Computed values

## PrTiGe (space group P4/nmm)
PBEsol results
maximum site-projected spin moment: 2.018 μ_B

## CrSCl, nanosheet, bilayer, parallel stacking, Cl over Cr
LAK results
maximum site-projected spin moment: 3.093 μ_B

## Rb2MnBr4 (space group I4/mmm)
LDA results
remark: not the ground state
maximum site-projected spin moment: 4.257 μ_B
magnetocrystalline anisotropy energy (positive for an easy axis): -0.023 meV/atom
MAE density (easy axis if positive): -0.111 MJ/m³
atomic orbital magnetic moment (most magnetic element): 0.013 μ_B

## PrSCl (space group P4/nmm)
MGGAC results
maximum site-projected spin moment: 1.878 μ_B

## CaMnO2 (space group Pmmn), 4 + 4 superlattice
r2SCAN results
remark: not the ground state
maximum site-projected spin moment: 4.540 μ_B

## MnCdSe2 (space group P-6m2), 4 + 4 superlattice
HSE06 results
remark: not the ground state
maximum site-projected spin moment: 4.476 μ_B

## TiAg (space group Pmma)
AM05 results
remark: doubtful: the result may owe much to the strain of another method's geometry
maximum site-projected spin moment: 0.660 μ_B

## LaAmI6 (space group P-6), superlattice period 1 + 1
v2-sregTM results
maximum site-projected spin moment: 6.260 μ_B

## YErPd2As2P2 (space group P4mm), superlattice period 1 + 1
PBEsol results
maximum site-projected spin moment: 2.527 μ_B

## NdSeF (space group P4/nmm)
PBEsol results
maximum site-projected spin moment: 2.901 μ_B

## LaCmBr3Cl3 (space group P-6), 1 + 1 superlattice
PBEsol+SOC results
maximum site-projected spin moment: 6.487 μ_B
largest magnitude of the atomic orbital moment μL: 0.097 μ_B

## MgMnSe2 (space group P4/nmm), superlattice period 4 + 4
HISS results
remark: not the ground state
maximum site-projected spin moment: 4.720 μ_B